Calculated properties

At the r2SCAN+U level, K1 O8 Pu1 S2 (P-1, No. 2) shows a V/N of 13.2 Å^3/atom. At the r2SCAN+rVV10 level, Ag2 Cl6 Mg1 Sr1 (R3, No. 146) shows a V/N of 24.5 Å^3/atom.